DFT results

Q: What does PBEsol+SOC give for GaFeN2 (P-4m2) (remark: doubtful: it includes the strain energy of another functional's geometry)?
A: The mixing energy relative to GaN and FeN in the F-43m structure is 334.3 meV atom⁻¹.

Task: estimate the PBEsol+SOC result for GaFe3N4 (P-43m) (remark: doubtful: it includes the strain energy of another functional's geometry).
Answer: mixing energy relative to GaN and FeN in the F-43m structure 210.3 meV atom⁻¹